We ran PBE0-D3(BJ)//ωB97X-D3(BJ) on the gas-phase abstraction Ni(Me-amd)2 + H → Ni(CH3NC(CH2)NCH3)(Me-amd) + H2 (Me-amd: N,N'-dimethylacetamidinate) (remark: the same calculation in ωB97M-V missed its lab check on activation energies) and found that its activation enthalpy at 298 K relative to the separated reactants on the doublet surface is 16.2 kJ/mol.
We ran ωB97M-V//ωB97X-D3(BJ) on the gas-phase reaction InCp + PH3 = In(PH2) + CpH (remark: this method missed its lab check on activation energies) and found that its enthalpy of activation at 298 K (singlet pathway, from separated reactants) is 142.2 kJ/mol.
When the abstraction reaction Ga(C2H5)3 + NH2 → Ga(CH3CH)(C2H5)2 + NH3 in the gas phase is calculated with r²SCAN-D4//ωB97X-D3(BJ) (remark: the same calculation in ωB97M-V missed its lab check on activation energies), the activation enthalpy at 298 K relative to the separated reactants on the doublet surface is -37.7 kJ/mol.
We ran PBE0-D3(BJ)//ωB97X-D3(BJ) on the gas-phase oxidative addition Ru(Me-amd)2(CO) + Si2H6 → Ru(Me-amd)2(SiH3)2(CO) (Me-amd: N,N'-dimethylacetamidinate) (remark: the same calculation in ωB97M-V missed its lab check on activation energies) and found that its enthalpy of activation at 298 K (singlet pathway, from separated reactants) is -20.1 kJ/mol.
We ran PW6B95-D3(BJ)//ωB97X-D3(BJ) on the gas-phase formation of Si(NH2)4 and CH3OH from Si(NH2)3(OCH3) and NH3 by protonolysis (remark: the same calculation in ωB97M-V missed its lab check on activation energies) and found that its enthalpy of activation at 298 K (singlet pathway, from separated reactants) is 111.0 kJ/mol.
We ran CCSD(T)//ωB97X-D3(BJ) on the formation of Ti(CH2)Cl3 and OH from Ti(CH3)Cl3 and a free O atom via gas-phase abstraction (remark: the same calculation in ωB97M-V missed its lab check on activation energies; a lower saddle may exist; its basis overbinds saddles with such heavy atoms, so the barrier is probably too low) and found that its enthalpy of activation at 298 K (triplet pathway, from separated reactants) is 35.4 kJ/mol.
We ran PW6B95-D3(BJ)//ωB97X-D3(BJ) on the gas-phase formation of B(OCH3)3 and HCl from BCl(OCH3)2 and CH3OH by protonolysis (remark: the same calculation in ωB97M-V missed its lab check on activation energies) and found that its enthalpy of activation at 298 K (singlet pathway, from separated reactants) is 26.6 kJ/mol.
When the vapor-phase conversion of Al(C2H5)3 and SiCl(CH3)3 into Al(C2H5)2Cl and Si(CH2CH3)(CH3)3 by exchange of ligands is calculated with r²SCAN-D4//ωB97X-D3(BJ) (remark: not checked against measurements), the enthalpy of activation at 298 K (singlet pathway, from separated reactants) is 74.9 kJ/mol.
We ran PW6B95-D3(BJ)//ωB97X-D3(BJ) on Ga(CH3)3 + (CH3)3CNH2 → Ga((CH3)3CNH)(CH3)2 + CH4 (protonolysis, gas phase) (remark: the same calculation in ωB97M-V missed its lab check on activation energies) and found that its enthalpy of activation at 298 K (singlet pathway, from separated reactants) is 61.8 kJ/mol.
We ran r²SCAN-D4//ωB97X-D3(BJ) on the gas-phase protolysis Ti(CH3)(NH2)Cp2 + NH3 → Ti(NH2)2Cp2 + CH4 (remark: the same calculation in ωB97M-V missed its lab check on activation energies) and found that its enthalpy of activation at 298 K (singlet pathway, from separated reactants) is 129.0 kJ/mol.
We ran ωB97M-V//ωB97X-D3(BJ) on the gas-phase protolysis Si(OCH3)4 + CH3CH2OH → Si(OCH2CH3)(OCH3)3 + CH3OH (remark: this method missed its lab check on activation energies) and found that its enthalpy of activation at 298 K (singlet pathway, from separated reactants) is 77.8 kJ/mol.
When the gas-phase ligand exchange Cu(P(CH3)3)(acac) + Al(CH3)3 → Cu(P(CH3)3)(CH3) + Al(acac)(CH3)2 (acac: acetylacetonate) is calculated with r²SCAN-D4//ωB97X-D3(BJ) (remark: not checked against measurements; a far lower saddle may exist), the enthalpy of activation at 298 K (singlet pathway, from separated reactants) is -31.7 kJ/mol.
When the gas-phase ligand exchange Ti(N(CH3)2)2Cl2 + Al(CH3)3 → Ti(N(CH3)2)(CH3)Cl2 + Al(N(CH3)2)(CH3)2 is calculated with ωB97M-V//ωB97X-D3(BJ) (remark: not checked against measurements; the saddle lies below the separated products), the enthalpy of activation at 298 K (singlet pathway, from separated reactants) is -3.1 kJ/mol.
When the gas-phase ligand exchange AlH2(CH3) + SiH4 → AlH3 + SiH3CH3 is calculated with r²SCAN-D4//ωB97X-D3(BJ) (remark: not checked against measurements), the enthalpy of activation at 298 K (singlet pathway, from separated reactants) is 75.2 kJ/mol.
We ran PBE0-D3(BJ)//ωB97X-D3(BJ) on the oxidative addition reaction RuCl2(CO)2 + CH3CH2I → Ru(C2H5)Cl2I(CO)2 in the gas phase (remark: the same calculation in ωB97M-V missed its lab check on activation energies; backside and radical paths weren't searched) and found that its enthalpy of activation at 298 K (singlet pathway, from separated reactants) is 33.6 kJ/mol.
We ran r²SCAN-D4//ωB97X-D3(BJ) on the gas-phase reaction CpRh(CO)2 + HBr → RhBr(CO)2 + C5H6 (remark: the same calculation in ωB97M-V missed its lab check on activation energies; the saddle lies below the separated products; a lower saddle may exist) and found that its enthalpy of activation at 298 K (singlet pathway, from separated reactants) is 74.5 kJ/mol.
When the gas-phase formation of W(CH3)4(NH2)2 and CH4 from W(CH3)5(NH2) and NH3 by protonolysis is calculated with PBE0-D3(BJ)//ωB97X-D3(BJ) (remark: the same calculation in ωB97M-V missed its lab check on activation energies), the enthalpy of activation at 298 K (singlet pathway, from separated reactants) is 51.0 kJ/mol.
When Ru(cymene)(tmm) + CH3 → Ru(cyclo[C(CH(CH3)2)CHCHC(CH2)CHCH])(tmm) + CH4 in the gas phase (cymene: p-cymene, tmm: trimethylenemethane) is calculated with PW6B95-D3(BJ)//ωB97X-D3(BJ) (remark: the same calculation in ωB97M-V missed its lab check on activation energies), the activation enthalpy at 298 K relative to the separated reactants on the doublet surface is 34.5 kJ/mol.
When the gas-phase formation of SiH2BrCl and HCl from SiH2Cl2 and HBr by protonolysis is calculated with ωB97M-V//ωB97X-D3(BJ) (remark: this method missed its lab check on activation energies), the enthalpy of activation at 298 K (singlet pathway, from separated reactants) is 141.8 kJ/mol.
When the gas-phase addition WOF4 + SiCl(CH3)3 → W(Si(CH3)3(O))ClF4 is calculated with PW6B95-D3(BJ)//ωB97X-D3(BJ) (remark: not checked against measurements), the enthalpy of activation at 298 K (singlet pathway, from separated reactants) is 74.5 kJ/mol.
We ran r²SCAN-D4//ωB97X-D3(BJ) on the vapor-phase conversion of InCl3 and GeH4 into InHCl2 and GeH3Cl by exchange of ligands (remark: not checked against measurements) and found that its enthalpy of activation at 298 K (singlet pathway, from separated reactants) is 73.6 kJ/mol.
We ran CCSD(T)//ωB97X-D3(BJ) on the gas-phase protolysis Ta(NH2)3Cl2 + NH3 → Ta(NH2)4Cl + HCl (remark: the same calculation in ωB97M-V missed its lab check on activation energies; the saddle lies below the separated products; its basis overbinds saddles with such heavy atoms, so the barrier is probably too low) and found that its enthalpy of activation at 298 K (singlet pathway, from separated reactants) is 40.4 kJ/mol.
When the gas-phase protolysis Ir(acac)(cod) + H2O2 → Ir(OOH)(cod) + Hacac (Hacac: acetylacetone (enol), acac: acetylacetonate, cod: 1,5-cyclooctadiene) is calculated with ωB97M-V//ωB97X-D3(BJ) (remark: this method missed its lab check on activation energies; the saddle lies below the separated products), the enthalpy of activation at 298 K (singlet pathway, from separated reactants) is 35.1 kJ/mol.
We ran PW6B95-D3(BJ)//ωB97X-D3(BJ) on the gas-phase oxidative addition Ru(C2H5)Cp(CO) + PH3 → RuH(C2H5)(PH2)Cp(CO) (remark: the same calculation in ωB97M-V missed its lab check on activation energies) and found that its enthalpy of activation at 298 K (singlet pathway, from separated reactants) is 3.1 kJ/mol.
We ran r²SCAN-D4//ωB97X-D3(BJ) on the gas-phase formation of InH3 and CH4 from InH2(CH3) and H2 by protonolysis (remark: the same calculation in ωB97M-V missed its lab check on activation energies) and found that its enthalpy of activation at 298 K (singlet pathway, from separated reactants) is 123.5 kJ/mol.
We ran r²SCAN-D4//ωB97X-D3(BJ) on the insertion reaction SiH(CH3)3 + GeH2 → CH3GeH2SiH(CH3)CH3 in the gas phase (remark: the same calculation in ωB97M-V missed its lab check on activation energies) and found that its enthalpy of activation at 298 K (singlet pathway, from separated reactants) is 42.2 kJ/mol.
When the vapor-phase conversion of GeH2Cl2 and SiH4 into GeH3Cl and SiH3Cl by exchange of ligands is calculated with r²SCAN-D4//ωB97X-D3(BJ) (remark: not checked against measurements), the enthalpy of activation at 298 K (singlet pathway, from separated reactants) is 148.6 kJ/mol.
We ran CCSD(T)//ωB97X-D3(BJ) on the gas-phase abstraction Al(CH3CH(CH3)O)(CH3)2 + H → Al(CH3CH(CH3)O)(CH2)(CH3) + H2 (remark: the same calculation in ωB97M-V missed its lab check on activation energies) and found that its activation enthalpy at 298 K relative to the separated reactants on the doublet surface is 30.4 kJ/mol.
We ran PBE0-D3(BJ)//ωB97X-D3(BJ) on the gas-phase protolysis WCl5 + HBr → WBrCl4 + HCl (remark: the same calculation in ωB97M-V missed its lab check on activation energies; strong spin-orbit coupling is left out) and found that its activation enthalpy at 298 K relative to the separated reactants on the doublet surface is -3.5 kJ/mol.
We ran PW6B95-D3(BJ)//ωB97X-D3(BJ) on the gas-phase protolysis Co(EtCp)2 + HI → Co(EtCp)I + EtCpH (EtCpH: 1-ethylcyclopentadiene) (remark: the same calculation in ωB97M-V missed its lab check on activation energies) and found that its H(TS) − H(separated reactants) at 298 K on the quartet path is 62.6 kJ/mol.
When the gas-phase ligand exchange Ni(dmap)2 + SiH(CH3)3 → NiH(dmap) + Si(CH3)3(OCH(CH2N(CH3)2)(CH3)) (dmap: 1-dimethylamino-2-propoxide) is calculated with PBE0-D3(BJ)//ωB97X-D3(BJ) (remark: not checked against measurements), the enthalpy of activation at 298 K (singlet pathway, from separated reactants) is 69.8 kJ/mol.
We ran PW6B95-D3(BJ)//ωB97X-D3(BJ) on the gas-phase protolysis RuOF4 + HBr → RuOBrF3 + HF (remark: the same calculation in ωB97M-V missed its lab check on activation energies; part of the path wasn't followed, so the barrier may be higher) and found that its enthalpy of activation at 298 K (singlet pathway, from separated reactants) is 36.4 kJ/mol.